* HgCd2O3(11-20) in #166, 5.1 Å thick layer: r2SCAN+rVV10 electron affinity 4.48 eV
* Ru2Cr in #62: LDA density of states within about 0.4 eV of the Fermi level 0.876 states/eV per atom
* Au3Ir2Hf3 in #189, Pd replacing Au, 1 in every 9 substituted: PET-OMAD-S (machine-learned potential) substitution energy -0.23 eV
* ZrIn2F6 in #12: PBEsol lattice constant a 7.020 Å, lattice constant b 7.730 Å
* ordered Nb5Mo0.5W0.5 in #12: WC density of states within about 0.4 eV of the Fermi level 1.179 states/eV per atom
* Ga3Al2P5 in Imm2, (100) surface, 5.8 Å film: HISS calculated smallest direct gap 1.645 eV
* Mo3S4 in R-3, Nb substituting for Mo, 1 in 12: r2SCAN+rVV10 substitution energy -0.73 eV
* RuTi2B2(100) in #127, 5.8 Å thick layer: HISS work function 3.78 eV